{"formula": "Ca3SeC3", "sg": "P-6m2", "case": "-2.25% uniaxial strain along [0001], other dimensions held", "xc": "r2SCAN", "calculated direct band gap [eV]": 2.270}
{"formula": "ordered InGa0.5Al0.5Sb0.5As2.5", "sg": "Cm", "case": "+4.5% uniaxial strain along [001]", "xc": "PBEsol", "lowest ω_opt(Γ) (< 0 if imaginary) [cm^-1]": 38.74}
{"formula": "Zr4NiCu", "sg": "P4/mmm", "xc": "LDA", "electronic density of states near the Fermi level (within about 0.2 eV) [states/eV per atom]": 0.656}
{"formula": "Ti2ZnAl", "sg": "I4/mmm", "xc": "PBEsol", "orientation-averaged ρλ product [10⁻¹⁶ Ω m²]": 9.238, "in-plane ρλ product [10⁻¹⁶ Ω m²]": 7.616, "ρ_0λ along c [10⁻¹⁶ Ω m²]": 16.10, "Poisson's ratio (Voigt–Reuss–Hill average)": 0.298, "aggregate compressional wave velocity V_P [km s⁻¹]": 6.176, "shear sound speed (polycrystalline) [km s⁻¹]": 3.314}
{"formula": "Zr3CN2", "sg": "Cm", "case": "on the lattice of Nb3CN2", "xc": "r2SCAN", "average nearest-neighbor distance [angstrom]": 2.219, "average Zr-site bond length (6 nearest neighbors) [angstrom]": 2.241}
{"formula": "Ta2W5", "sg": "R-3m", "xc": "PET-MAD-S 1.6 (machine-learned potential)", "elastic constant C44 [GPa]": 101.6, "Poisson's ratio (Voigt–Reuss–Hill average)": 0.285, "aggregate compressional wave velocity V_P [km s⁻¹]": 4.320, "shear sound speed (polycrystalline) [km s⁻¹]": 2.370, "Debye temperature (elastic) [K]": 309.3}
{"formula": "Mg2Pd2Al", "sg": "Immm", "xc": "PET-OMAD-S (machine-learned potential)", "remark": "without LO-TO splitting", "highest Γ-point phonon frequency [cm^-1]": 373}
{"formula": "Sb2S2Se", "sg": "R-3m", "xc": "PET-MAD-S 1.6+D3(BJ) (machine-learned potential)", "elastic constant C44 [GPa]": 22.18, "Poisson's ratio (Voigt–Reuss–Hill average)": 0.267}
{"formula": "NaAlSe2", "sg": "C2", "case": "-1.2% uniaxial strain along [010]", "xc": "PBEsol", "remark": "without LO-TO splitting", "highest Γ-point phonon frequency [cm^-1]": 435}
{"formula": "MgScNS", "sg": "P4/mmm", "xc": "PBEsol", "lowest ω_opt(Γ) (< 0 if imaginary) [cm^-1]": -193.9}
{"formula": "alpha-PbO2-type TiO2", "xc": "rSCAN", "calculated direct band gap [eV]": 3.049, "experimental value": "TiO2 (anatase, I41/amd): smallest direct gap = 3.5 eV"}
{"formula": "AlPS3", "sg": "C2/m", "xc": "HSE06+D3(BJ)", "remark": "doubtful", "electron effective mass m* [m₀]": 0.39}
{"formula": "RbLi2SbBr6", "sg": "R-3", "case": "+1.6% biaxial strain in the (0001) plane", "xc": "PBEsol", "remark": "without LO-TO splitting", "highest Γ-point phonon frequency [cm^-1]": 259}
{"formula": "CdAlPSe", "sg": "R3m", "xc": "PET-OMat-S (machine-learned potential)", "VRH shear modulus G [GPa]": 29.06, "Young's modulus (Voigt–Reuss–Hill average) [GPa]": 75.15, "elastic constant C11 [GPa]": 99.81, "elastic constant C12 [GPa]": 37.75, "elastic constant C13 [GPa]": 36.49, "elastic constant C33 [GPa]": 126.0}
{"formula": "CsNa2LaCl6", "sg": "R3", "xc": "PET-OMat-S (machine-learned potential)", "elastic constant C44 [GPa]": 6.39, "Poisson's ratio (Voigt–Reuss–Hill average)": 0.299, "aggregate compressional wave velocity V_P [km s⁻¹]": 2.831, "shear sound speed (polycrystalline) [km s⁻¹]": 1.517, "Debye temperature (elastic) [K]": 158.2}
{"formula": "CaNiPd", "sg": "Imma", "xc": "HSE06", "calculated electronic band gap [eV]": 0.00}
{"formula": "WMoSn", "sg": "I4/mmm", "case": "at 3 GPa", "xc": "HSE06", "lowest ω_opt(Γ) (< 0 if imaginary) [cm^-1]": 66.68}
{"formula": "ordered Be2Zr0.5Ti0.5", "sg": "Immm", "case": "-0.5% biaxial strain in the (001) plane", "xc": "PBEsol", "remark": "without LO-TO splitting", "highest Γ-point phonon frequency [cm^-1]": 635}
{"formula": "HfCu4Zn", "sg": "F-43m", "xc": "vdW-DF2", "calculated electronic band gap [eV]": 0.00}
{"formula": "InAsO4", "sg": "I4_1/amd", "xc": "SevenNet-0 (machine-learned potential)", "E_form [eV per atom]": -1.39, "experimental value": "InAsO4 (phase not stated): formation enthalpy = -233.8 kcal/mol (298 K)"}
{"formula": "ordered NbNiSi0.25Ge0.75", "sg": "I4mm", "case": "+1.5% uniaxial strain along [110]", "xc": "PBEsol", "remark": "without LO-TO splitting", "highest Γ-point phonon frequency [cm^-1]": 398}
{"formula": "NaCd2InSe2S2", "sg": "Fmm2", "xc": "PBEsol", "atomic volume [Å³ per atom]": 27.2}
{"formula": "ZrAgGa2", "sg": "P4/mmm", "xc": "RPA@r2SCAN", "E_form [eV per atom]": -0.41}
{"formula": "SrCdSn2O6", "sg": "R3", "xc": "PBEsol", "atomic volume [Å³ per atom]": 13.8}
{"formula": "Zr2Se", "sg": "P-3m1", "xc": "GFN1-xTB (tight binding)", "lowest ω_opt(Γ) (< 0 if imaginary) [cm^-1]": 58.14}
{"formula": "Hf2TiMnAl3", "sg": "P6mm", "case": "+1% uniaxial strain along [11-20]", "xc": "MACE-MPA-0 (machine-learned potential)", "remark": "without LO-TO splitting", "highest Γ-point phonon frequency [cm^-1]": 377}
{"formula": "ordered Mg2NBr0.5I0.5", "sg": "R-3m", "xc": "r2SCAN+SOC", "E_form [eV per atom]": -0.99}
{"formula": "In2Ga5P4As3", "sg": "Cm", "xc": "SCAN", "calculated direct band gap [eV]": 0.919}
{"formula": "TiNbCu2", "sg": "P4/mmm", "xc": "r2SCAN+D3(BJ)", "E_form [eV per atom]": 0.02}
{"formula": "ordered Hg0.4Zn0.6S0.4Se0.6", "sg": "R3m", "xc": "r2SCAN", "remark": "doubtful: the gap is so narrow that the bands may be inverted", "electron effective mass m* [m₀]": 0.06}
{"formula": "RbAu", "sg": "Fm-3m", "xc": "rSCAN", "calculated direct band gap [eV]": 2.640}
{"formula": "AlSH", "sg": "P-6m2", "xc": "PET-OMat-S (machine-learned potential)", "E_form [eV per atom]": -0.12}